Simulation summary

DFT (PBEsol) predicts that aluminum orthophosphate (AlPO4) (I-4, tetragonal) (-1.2% uniaxial strain along [110]) has a hole mass (harmonic mean over directions) of 4.259 m_e, an energy relative to the unstrained cell of 0.458 meV/atom and a uniaxial stress, positive in tension of -0.436 GPa. DFT (r2SCAN) predicts that ZrHfSi2O8 (C222, orthorhombic) (remark: doubtful) has a hole mass (harmonic mean over directions) of 4.541 m_e. TASK gives ordered Al0.5Ga0.5P (P-4m2, tetragonal) a hole mass (harmonic mean over directions) of 0.313 m_e. DFT (PBEsol) predicts that InGa4P3As2 (R3m) (+2% biaxial strain in the (10-10) plane) has a hole mass (harmonic mean over directions) of 0.107 m_e, an energy relative to the unstrained cell of 7.930 meV/atom and a mean in-plane stress, positive in tension of 2.894 GPa.